We ran PBEsol on HSE06 geometries on interstitial oxygen complexed with an arsenic atom occupying a silicon lattice site (O(i)–As(Si)) in alpha-quartz SiO2 in P3221 (charge 0, spin 1/2, about C1 symmetry, nucleus: As with 5 O at 1.71 to 1.78 Å, part of the defect, 1.72 Å from the atom with the most spin) (remark: the isotropic part lacks core polarization; in a test radical the isotropic part was over 25% off the all-electron value) and found that its isotropic ⁷⁵As hyperfine coupling a is -140 MHz and its axial ⁷⁵As hyperfine coupling b (A∥ = a + 2b) is -1.92 MHz.

We ran PBEsol on HSE06 geometries on a gallium antisite on the arsenic site (GaAs) in zinc-blende GaAs in F-43m (charge -1, spin 1/2, about C3v symmetry, nucleus: As with 4 Ga at 2.45 Å, 7.96 Å from the atom with the most spin, mean of 3 alike) (remark: the isotropic part lacks core polarization; in a test radical the isotropic part was over 25% off the all-electron value) and found that its isotropic ⁷⁵As hyperfine coupling a is 4.17 MHz and its axial ⁷⁵As hyperfine coupling b (A∥ = a + 2b) is 3.92 MHz.

When As on N's site in beta-Si3N4 in P63/m (charge -1, spin 1/2, on the N site with 3 Si at a mean 1.74 Å, about C1 symmetry, nucleus: As with 3 Si at 2.15 to 2.25 Å, part of the defect, 2.25 Å from the atom with the most spin) is calculated with DD-PBE0 on HSE06 geometries (remark: this charge is never the stable one; the isotropic part lacks core polarization), the isotropic ⁷⁵As hyperfine coupling a is 11.1 MHz and the axial ⁷⁵As hyperfine coupling b (A∥ = a + 2b) is 2.14 MHz.